{"compound": "TaN(001)–amorphous Al2O3–TaN(001) junction", "system": "Ta atom (bonded to 6 N at 2.05 to 2.29 Å and 2 Ta at 2.74 to 2.79 Å; 4.2 Å into the electrode from the electrode's outer plane) in a stack", "method": "PBEsol ΔSCF on r2SCAN geometries", "remark": "atoms' shifts narrowly missed their lab check; one small model of the interface; the stack has a lower, rebuilt form", "difference of the Ta 4f binding energy from that of gaseous TaF5 (the solid's counted from the Fermi level, and the gas's from the vacuum level) [eV]": -11.78, "core-level Ta 4f binding-energy shift (relative to the mean line inside the electrode) [eV]": -0.44, "initial-state part of the Ta 4f shift (relative to the mean line inside the electrode) [eV]": -0.53, "final-state (screening) part of the Ta 4f shift (relative to the mean line inside the electrode) [eV]": 0.09}